First-principles data

LaCrS3 (Pnma) by DFT-HSE06 → calculated band gap 0.70 eV
NbRh2Al3 (P4/mmm, tetragonal) by HSEsol+SOC → calculated band gap 0.00 eV
MgScPd4Ga2 (R-3m) by DFT-HSE06 → calculated band gap 0.00 eV
InGa2P3 (C2), (100) surface, 17.7 Å film by PBEsol+D3(BJ) → calculated band gap 1.14 eV
MgSn4Te5(11-20) surface (R-3m, rhombohedral), 6.6 Å thick layer by HSE03 → calculated band gap 0.18 eV
CsAc2F7 (Cmmm, orthorhombic) by r2SCAN+SOC → calculated band gap 6.25 eV
IrGeSe, thin film exposing the (001) face, film thickness ~14 Å, plane indexed on the ordered lattice, S replacing the outermost Se atoms by DFT-PBEsol → calculated band gap 0.00 eV
ZnCdSn2As4 (I-4, tetragonal) by DFT-HSE06 → calculated band gap 0.52 eV
TaCo3 (P63/mmc), (10-10) surface, 8.8 Å film by DFT-HSE06 → calculated band gap 0.00 eV
HfPd2Ag (P4/mmm), (110) surface, 4.8 Å film by HSE12s → calculated band gap 0.00 eV
IrB (Pnma) by HSEsol → calculated band gap 0.00 eV
La5P4S(100) surface (I4/mmm, tetragonal), 8.4 Å thick layer by DFT-r2SCAN → calculated band gap 0.00 eV
AcScTeO6(11-20) surface (P312, trigonal), 8.0 Å thick layer by HISS → calculated band gap 4.67 eV
LaAuAsH (P3m1), (11-20) surface, 13.0 Å film by sX-LDA → calculated band gap 0.31 eV
RbLiTeCl6 (P312), (11-20) surface, 6.6 Å film by DFT-HSE06 → calculated band gap 2.87 eV
Cd2MgS3 (Cc, monoclinic) by GW (G0W0 from r2SCAN) → calculated band gap 3.12 eV